Computed values

DFT-r2SCAN predicts that MgAl2O4 (Fd-3m) (spinel structure, in shear on (111) along [1-10], other stresses relaxed) (remark: past the first instability in r2SCAN) has a true shear stress (at 28% shear strain) of 13.9 GPa, a true shear stress (at 31.5% shear strain) of 15.8 GPa, a true shear stress (at 35% shear strain) of 17.5 GPa, a true shear stress (at 38.5% shear strain) of 18.6 GPa, a true shear stress (at 42% shear strain) of 18.8 GPa and a true shear stress (at 43.8% shear strain) of 18.6 GPa.

RPBE gives an ordered substitutional alloy with Sc occupying 1/4 of the Ga sites in GaN (#186) (wurtzite-type, uncharged Ga$_{3}$ScN$_{4}$ cell with P3m1 symmetry, Sc ordered into full (0001) monolayers, shear plane (10$\bar{1}$0), shear direction [$\bar{1}$2$\bar{1}$0], stress-free in all other components) (remark: a metastable form, as the cell has a lower one with no load) a true shear stress (at 21% shear strain) of 12.5 GPa, a true shear stress (at 24.5% shear strain) of 12.7 GPa and a true shear stress (at 28% shear strain) of 12.4 GPa.

DFT-PBEsol predicts that CdS (P63mc) (wurtzite structure, in shear on (10-10) along [-12-10], other stresses relaxed) has a true shear stress (at 1.4% shear strain) of 0.24 GPa, a true shear stress (at 3.5% shear strain) of 0.58 GPa, a true shear stress (at 7% shear strain) of 1.14 GPa, a true shear stress (at 10.5% shear strain) of 1.64 GPa, a true shear stress (at 14% shear strain) of 2.07 GPa and a true shear stress (at 17.5% shear strain) of 2.40 GPa.

DFT-PBEsol predicts that CdTe (#216) (sheared along [110] on (001), cell otherwise free to relax) has a true shear stress (at 21% shear strain) of 3.68 GPa, a true shear stress (at 24.5% shear strain) of 4.10 GPa, a true shear stress (at 28% shear strain) of 4.44 GPa, a true shear stress (at 31.5% shear strain) of 4.64 GPa, a true shear stress (at 35% shear strain) of 4.67 GPa and a true shear stress (at 38.5% shear strain) of 4.51 GPa.

DFT-r2SCAN gives AlTi (#123) (CuAu-type (L1₀), relaxed shear in the (111)[11$\bar{2}$] slip system) (remark: run without spin, though a magnetic state lies lower at the highest stress; past the first instability in r2SCAN) a true shear stress (at 14% shear strain) of 5.07 GPa, a true shear stress (at 17.5% shear strain) of 5.65 GPa, a true shear stress (at 21% shear strain) of 5.85 GPa, a true shear stress (at 22.8% shear strain) of 5.72 GPa and a true shear stress (at 24.5% shear strain) of 5.40 GPa.

DFT-PBEsol predicts that an ordered substitutional alloy with P occupying 1/8 of the As sites in AsGa (#216) (cell formula Ga$_{8}$As$_{7}$P, SG F$\bar{4}$3m, charge 0, shear plane (111), shear direction [11$\bar{2}$], other σ$_{ij}$ = 0) has a true shear stress (at 21% shear strain) of 4.88 GPa, a true shear stress (at 24.5% shear strain) of 5.10 GPa, a true shear stress (at 28% shear strain) of 5.15 GPa and a true shear stress (at 31.5% shear strain) of 5.03 GPa.

DFT-PBEsol gives Mo3Si (Pm-3n) (Cr3Si-type structure, in shear on (001) along [010], other stresses relaxed) (remark: past the first instability in r2SCAN) a true shear stress (at 31.5% shear strain) of 23.9 GPa, a true shear stress (at 35% shear strain) of 24.3 GPa, a true shear stress (at 38.5% shear strain) of 24.3 GPa and a true shear stress (at 42% shear strain) of 23.7 GPa.

RPBE gives GaSb (#216) ((111)[11$\bar{2}$] shear at a constant hydrostatic pressure of 8 GPa, other stress components relaxed, stress and strain relative to the hydrostatic state) a true shear stress (at 1.4% shear strain) of 0.35 GPa, a true shear stress (at 3.5% shear strain) of 0.83 GPa, a true shear stress (at 7% shear strain) of 1.54 GPa, a true shear stress (at 10.5% shear strain) of 2.10 GPa, a true shear stress (at 14% shear strain) of 2.47 GPa and a true shear stress (at 17.5% shear strain) of 2.66 GPa.

RPBE predicts that Al$_{3}$Sc (#221) (L1_2 structure, at 8 GPa hydrostatic pressure, shear on (111) along [11$\bar{2}$], other stresses relaxed, stress and strain measured from the pressurized state) has a true shear stress (at 19.6% shear strain) of 7.80 GPa, a true shear stress (at 21% shear strain) of 7.76 GPa, a true shear stress (at 21.9% shear strain) of 7.63 GPa, a true shear stress (at 22.8% shear strain) of 7.40 GPa and a true shear stress (at 24.5% shear strain) of 6.66 GPa.

DFT-PBEsol gives an ordered substitutional alloy with Bi occupying 1/8 of the P sites in InP (#216) (cell formula In$_{8}$P$_{7}$Bi, SG F$\bar{4}$3m, charge 0, shear plane (111), shear direction [11$\bar{2}$], other σ$_{ij}$ = 0) a true shear stress (at 19.2% shear strain) of 2.75 GPa, a true shear stress (at 21% shear strain) of 2.74 GPa and a true shear stress (at 24.5% shear strain) of 2.64 GPa.

DFT-r2SCAN gives SrF2 (Fm-3m) (fluorite-type structure, in shear on (001) along [110], other stresses relaxed) a true shear stress (at 21% shear strain) of 5.79 GPa.

DFT-r2SCAN gives NTi (#225) (sheared along [1$\bar{1}$0] on (111), cell otherwise free to relax) (remark: past the first instability in r2SCAN) a true shear stress (at 21% shear strain) of 33.6 GPa, a true shear stress (at 24.5% shear strain) of 34.6 GPa and a true shear stress (at 28% shear strain) of 33.9 GPa.

DFT-r2SCAN gives NbN (Fm-3m) (in shear on (110) along [001], other stresses relaxed) (remark: in r2SCAN the structure is unstable, or nearly so, even before it's strained) a true shear stress (at 15.8% shear strain) of 10.1 GPa, a true shear stress (at 17.5% shear strain) of 10.5 GPa, a true shear stress (at 21% shear strain) of 12.6 GPa, a true shear stress (at 24.5% shear strain) of 16.0 GPa, a true shear stress (at 28% shear strain) of 20.4 GPa and a true shear stress (at 31.5% shear strain) of 26.1 GPa.

DFT-r2SCAN gives AlN (#216) (sheared along [1$\bar{1}$0] on (111), cell otherwise free to relax) a true shear stress (at 35% shear strain) of 13.6 GPa.

DFT-PBEsol gives AlCo (#221) (sheared along [001] on (110), cell otherwise free to relax) a true shear stress (at 1.4% shear strain) of 2.13 GPa, a true shear stress (at 3.5% shear strain) of 5.26 GPa, a true shear stress (at 7% shear strain) of 10.2 GPa, a true shear stress (at 10.5% shear strain) of 14.4 GPa, a true shear stress (at 14% shear strain) of 17.9 GPa and a true shear stress (at 17.5% shear strain) of 20.3 GPa.

DFT-PBEsol gives ClNa (#225) (sheared along [11$\bar{2}$] on (111), cell otherwise free to relax) (remark: past the first instability in r2SCAN) a true shear stress (at 28% shear strain) of 4.13 GPa, a true shear stress (at 31.5% shear strain) of 4.39 GPa, a true shear stress (at 35% shear strain) of 4.55 GPa, a true shear stress (at 38.5% shear strain) of 4.64 GPa, a true shear stress (at 42% shear strain) of 4.68 GPa and a true shear stress (at 45.5% shear strain) of 4.62 GPa.